First-principles data

We ran r2SCAN ΔSCF on r2SCAN+rVV10 geometries on a surface Co atom (bonded to H and 9 Co, and to N of the adsorbate; 0.2 Å above the adsorbate-free surface's top heavy atom) beside the adsorbed product of the step NH3 → NH2* + H* (NH3 dissociates at a bond to H) on bare Co(0001) (coverage 1.19 per nm²) (remark: its calibration, in a metal, may not carry over; the product may have lower forms; about the mean of a spin-split line) and found that its Co 2p3/2 binding energy (referenced to the Fermi level, calibrated to one measured line) is 778.41 eV.